{"compound": "Ga3AlRh4Li8", "space_group": "P-43m, no. 215", "system": "substitutional Hg on the Ga site, 1 in 6", "method": "r2SCAN", "substitution energy E_sub [eV]": 1.03}
{"compound": "BaAg4Zn4", "space_group": "I4/m", "system": "(001) surface, 9.1 Å film", "method": "HSE06", "calculated band gap E_g [eV]": 0.00}
{"compound": "NiCo4Ru(010) surface", "space_group": "Amm2, no. 38", "system": "5.0 Å film", "method": "PBEsol", "DOS within ~0.2 eV of E_F [states/eV per atom]": 1.475, "electron spin polarization in an energy window around E_F [%]": -34.47, "largest on-site spin moment [μB]": 1.947}
{"compound": "Ba2Al", "space_group": "P-62m", "system": "(10-10) surface, 7.6 Å film", "method": "r2SCAN", "work function Φ [eV]": 2.06}
{"compound": "Ni3Co3Fe2", "space_group": "P-4m2, no. 115", "system": "substitutional Mo on the Fe site (next to 8 Co and 4 Ni), 1 in 8", "method": "PBEsol", "DOS within ~0.4 eV of E_F [states/eV per atom]": 0.923, "electron spin polarization in an energy window around E_F [%]": -31.26, "net spin magnetic moment per cell [μB]": 41.16, "largest on-site spin moment [μB]": 2.719}
{"compound": "Ni4YAs2(001) surface", "space_group": "P4_2/mnm, no. 136", "system": "7.5 Å film", "method": "MACE-MPA-0 (machine-learned potential)", "specific surface energy [J/m2]": 1.45}
{"compound": "CrTa2S5Se", "space_group": "Cm, no. 8", "system": "substitutional P on the Se site, 1 in 4", "method": "vdW-DF-cx", "remark": "doubtful: it includes the strain energy of another functional's geometry", "substitution energy E_sub [eV]": 1.50}
{"compound": "Ti3C2N", "space_group": "Immm, no. 71", "method": "r2SCAN", "ΔH_f [eV per atom]": -1.39}
{"compound": "Hf8CN5", "space_group": "P1, no. 1", "system": "substitutional P on the N site (site 4 of 5), 1 in 10", "method": "HSE06", "substitution energy E_sub [eV]": 2.43}
{"compound": "Hf3Mn2S8", "space_group": "C2/m, no. 12", "method": "r2SCAN", "effective mass of electrons [mₑ]": 0.67}
{"compound": "eta-Fe5Si3", "system": "substitutional W on the Fe site (15-fold site), 1 in 20", "method": "HISS", "DOS within ~0.4 eV of E_F [states/eV per atom]": 0.185, "electron spin polarization in an energy window around E_F [%]": -18.29, "net spin magnetic moment per cell [μB]": 40.48, "largest on-site spin moment [μB]": 2.731}
{"compound": "Nb2CN", "space_group": "P-6m2, no. 187", "system": "substitutional As on the N site (site 2 of 2), 1 in 12", "method": "r2SCAN+D3(BJ)-ATM", "DOS within ~0.4 eV of E_F [states/eV per atom]": 0.483}
{"compound": "Sn4Ag", "space_group": "P4/nbm, no. 125", "method": "PET-MAD-S 1.6 (machine-learned potential)", "incompressibility [GPa]": 50}
{"compound": "Ti8Ge4AlSnPb2", "space_group": "C2/m, no. 12", "method": "AM05", "calculated band gap E_g [eV]": 0.00}
{"compound": "NaSbS2", "system": "(001) film, about 11 Å thick, with Tl for the outermost Na", "method": "HSEsol", "valence band maximum below the vacuum level [eV]": 4.45}
{"compound": "MoTi2CrN4(11-20) surface", "space_group": "P3m1, no. 156", "system": "5.6 Å film", "method": "PBEsol+DMFT", "largest lasting magnetic moment of any d shell in the paramagnetic regime [μB]": 1.526, "largest instantaneous d-shell moment m_inst [μB]": 2.363, "quasiparticle mass enhancement 1/Z": 2.050}
{"compound": "RuNb3", "space_group": "P4/mmm, no. 123", "system": "neutral vacancy on the Ru sublattice, 32-atom cell", "method": "r2SCAN", "mean radial displacement of the defect's first coordination shell (positive outward) [Å]": -0.047, "largest host-atom relaxation distance [Å]": 0.051}
{"compound": "Co2Mn3", "space_group": "C2/c, no. 15", "method": "PET-OMat-S (machine-learned potential)", "incompressibility [GPa]": 142}
{"compound": "InPd2SbBi", "space_group": "C2/m, no. 12", "method": "HSE06", "V/N [Å³/atom]": 22.6}
{"compound": "MnK2H6", "space_group": "Fm-3m, no. 225", "method": "PBEsol", "remark": "without LO-TO splitting", "highest Γ-point phonon frequency [cm^-1]": 1708}
{"compound": "Y2TaPd9", "space_group": "P4/mmm", "system": "neutral Ta-on-Pd antisite (site 4 of 4), 24-atom cell", "method": "optB88-vdW", "DOS within ~0.4 eV of E_F [states/eV per atom]": 0.443}
{"compound": "WRu3CoSi5", "space_group": "P4mm", "system": "(110) surface, 8.2 Å film", "method": "PBEsol", "specific surface energy [J/m2]": 1.69}
{"compound": "Nb2Hf2S7Te", "space_group": "Cm, no. 8", "system": "substitutional N on the S site (site 2 of 7), 1 in 14", "method": "rVV10", "DOS within ~0.4 eV of E_F [states/eV per atom]": 0.429}
{"compound": "Ba4P2S", "space_group": "I4_1/amd, no. 141", "system": "neutral native P interstitial, 28-atom cell, from the pure elements", "method": "PBEsol", "remark": "doubtful", "E_f [eV]": 0.16}